First-principles data

Compound; System; Method; Remark; Result
Mn_Mo in Mo(111) (site depth 2.5 Å); -; r2SCAN+rVV10 on rescaled rev-vdW-DF2 geometries; "the same calculation in rev-vdW-DF2 missed its lab check on pure metals; its moment differs between functionals, so its structure may too"; "substitution energy (Mn taken from a free Mn atom, Mo returned to solid Mo) -2.85 eV; segregation energy (from the like site 5.2 Å deep, negative if this site is favored) -0.07 eV"
Ir in place of one Si atom 4.2 Å below the Si-terminated MnP-type RhSi(011) surface; axes b < a < c; RPBE on rescaled rev-vdW-DF2 geometries; the same calculation in rev-vdW-DF2 missed its lab check on pure metals; substitution energy (Ir taken from solid Ir, Si returned to solid Si) 3.59 eV
Pt in place of one Mo atom 1.2 Å below the Si-terminated hexagonal MoSi2(10-11) surface; -; r2SCAN+rVV10 on rescaled rev-vdW-DF2 geometries; the same calculation in rev-vdW-DF2 missed its lab check on pure metals; "substitution energy (Pt taken from solid Pt, Mo returned to solid Mo) 0.05 eV; segregation energy (from the like site 4.6 Å deep, negative if this site is favored) -1.28 eV"
Ta substituted for one N atom 0.8 Å below the N-terminated ε-TaN(10-11) surface; Ta relaxes off the site; BEEF-vdW on rescaled rev-vdW-DF2 geometries; the same calculation in rev-vdW-DF2 missed its lab check on pure metals; substitution energy (Ta taken from solid Ta, N returned to gaseous NH3 minus 3/2 H2) 2.94 eV